When the AlCu2IrSc4(10-10) surface [R-3m] (6.6 Å film) is calculated with r2SCAN+SOC (remark: doubtful: it includes the strain energy of another functional's geometry), the surface formation energy is 1.7 J/m^2.